Simulation summary

Formula  Space group  System  Method  Remark  Result
CaCeP<sub>2</sub>  I4<sub>1</sub>/amd  wavelength: 850, thickness: 1500, diameter: 20, bias: 2, gap: HSE06, bands: hse06  AMSET (on HSE06's bands)  -  photodiode electron mobility μ<sub>n</sub> 67.1 cm²/Vs; hole mobility in the photodiode 37.1 cm²/Vs
β′-MoO<sub>3</sub>  P2<sub>1</sub>/c  wavelength: 355, thickness: 2000, diameter: 50, bias: 3, gap: HSE06, bands: semilocal  AMSET (on r2SCAN's bands)  -  photodiode electron mobility μ<sub>n</sub> 69.2 cm²/Vs; hole mobility in the photodiode 8.0 cm²/Vs
HfSnO4  P2/c  wavelength: 193, thickness: 2000, diameter: 80, bias: 5, gap: HSE06, bands: semilocal  AMSET (on r2SCAN's bands)  -  photodiode electron mobility μ<sub>n</sub> 90.4 cm²/Vs; hole mobility in the photodiode 6.1 cm²/Vs
BiSbSe<sub>3</sub>  Pnma  -  AMSET (on HSE06's bands)  -  photodiode electron mobility μ<sub>n</sub> 47.5 cm²/Vs; hole mobility in the photodiode 7.9 cm²/Vs
PbGa2O5  Cmcm  wavelength: 355, thickness: 2000, diameter: 80, bias: 5, gap: HSE06, bands: semilocal, permittivity: 15  AMSET (on r2SCAN's bands)  with an input set by hand  photodiode electron mobility μ<sub>n</sub> 147.8 cm²/Vs; hole mobility in the photodiode 8.3 cm²/Vs
2H-AlN  -  wavelength: 193, thickness: 2000, diameter: 80, bias: 5, gap: HSE06, bands: semilocal  AMSET (on r2SCAN's bands)  -  photodiode electron mobility μ<sub>n</sub> 815.2 cm²/Vs; hole mobility in the photodiode 83.7 cm²/Vs
NaLiZn<sub>4</sub>In<sub>2</sub>Te<sub>8</sub>  Pm  -  AMSET (on r2SCAN's bands)  -  photodiode electron mobility μ<sub>n</sub> 269.7 cm²/Vs; hole mobility in the photodiode 31.0 cm²/Vs
spinel CdIn<sub>2</sub>S<sub>4</sub>  -  wavelength: 355, thickness: 2000, diameter: 50, bias: 3, gap: HSE06, bands: semilocal  AMSET (on r2SCAN's bands)  -  photodiode electron mobility μ<sub>n</sub> 323.2 cm²/Vs; hole mobility in the photodiode 9.0 cm²/Vs
PSe  P21/c  -  AMSET (on r2SCAN's bands)  -  photodiode electron mobility μ<sub>n</sub> 41.6 cm²/Vs; hole mobility in the photodiode 7.0 cm²/Vs
Ba<sub>2</sub>MgH<sub>2</sub>O<sub>2</sub>  I4/mmm  wavelength: 248, thickness: 2000, diameter: 50, bias: 3, gap: HSE06, bands: semilocal  AMSET (on r2SCAN's bands)  -  photodiode electron mobility μ<sub>n</sub> 108.1 cm²/Vs; hole mobility in the photodiode 13.9 cm²/Vs
Y<sub>2</sub>CS  P6<sub>3</sub>/mmc  wavelength: 850, thickness: 600, diameter: 5, bias: 1.2, gap: HSE06, bands: hse06, electron mobility: 120  a device simulation on DFT inputs  with an input set by hand  photodiode electron mobility μ<sub>n</sub> 120.0 cm²/Vs
TlGaAl<sub>2</sub>As<sub>4</sub>  Pmn2<sub>1</sub>  -  AMSET (on r2SCAN's bands)  -  photodiode electron mobility μ<sub>n</sub> 468.3 cm²/Vs; hole mobility in the photodiode 162.5 cm²/Vs
LuYGaSbO<sub>7</sub>  C2/c  -  AMSET (on r2SCAN's bands)  -  photodiode electron mobility μ<sub>n</sub> 80.5 cm²/Vs; hole mobility in the photodiode 1.7 cm²/Vs
ordered BeSe<sub>0.5</sub>S<sub>0.5</sub>  Pmn2<sub>1</sub>  wavelength: 248, thickness: 2000, diameter: 50, bias: 3, gap: HSE06, bands: semilocal, shift: 0.9  AMSET (on r2SCAN's bands)  with an input set by hand  photodiode electron mobility μ<sub>n</sub> 549.6 cm²/Vs; hole mobility in the photodiode 252.6 cm²/Vs
MgSnN<sub>2</sub>  P4/m  wavelength: 470, thickness: 500, diameter: 20, bias: 1.2, gap: HSE06, bands: semilocal  AMSET (on r2SCAN's bands)  -  photodiode electron mobility μ<sub>n</sub> 820.8 cm²/Vs; hole mobility in the photodiode 47.2 cm²/Vs
In3Ga3As2P4  I-42d  wavelength: 670, thickness: 2000, diameter: 20, bias: 3, gap: HSE06, bands: semilocal  AMSET (on r2SCAN's bands)  -  photodiode electron mobility μ<sub>n</sub> 3269.5 cm²/Vs; hole mobility in the photodiode 226.4 cm²/Vs